DFT results

Calculations on Al3GaSe6 in R3 with LDA yield a ΔHf of -0.7 eV atom⁻¹.